Simulation summary

DFT-HSE06 predicts that GaAl4N2As3 (space group No. 119) has an elastic tensor component C44 of 72.97 GPa, a Hill-averaged Poisson ratio of 0.267, a Vickers hardness HV from an empirical formula of 8.838 GPa, an aggregate compressional wave velocity VP of 6.585 km/s, a polycrystalline shear wave velocity of 3.712 km/s and a θD from elastic constants of 479.8 K.

r2SCAN-L gives δ′-NbN (space group P63/mmc) (+2.25% shear strain between [0001] and [1-100]) a density of states within about 0.2 eV of the Fermi energy of 0.194 states/eV per atom, an average vF of 4.232 10⁵ m/s, a strain energy Es of 3.403 meV per atom and a τ_shear of 4.517 GPa.

DFT-r2SCAN gives BaHfAsPO8 (space group No. 8) ((100) biaxial strain, ε = +2.4%) a volume of 15.8 Å³/atom.

PET-OMAD-S (machine-learned potential) gives Na2SiAsP (space group Ima2) a bulk modulus K of 30 GPa.